First-principles data

When an extra Y atom in amorphous Si3N4 (charge +3, Fermi level at mid-gap, mean over cells' lowest sites) is calculated with r²SCAN+rVV10 on r²SCAN geometries (remark: not checked against measurements; a learned potential made the glass; the guest binds to a flaw of the glass in some cells; the glass settled further in some cells), the solution energy relative to bulk Y is -0.25 eV and the dissolution energy with respect to a free Y atom is -4.59 eV. We ran RPBE on r²SCAN geometries on interstitial Al in amorphous Ru50Zr50 (relaxed from the largest voids, site-averaged) (remark: not checked against measurements; a learned potential made the glass) and found that its solution energy relative to bulk Al is -0.74 eV and its solution energy at the transition state of the lowest-barrier hop (bulk Al reference) is 0.30 eV.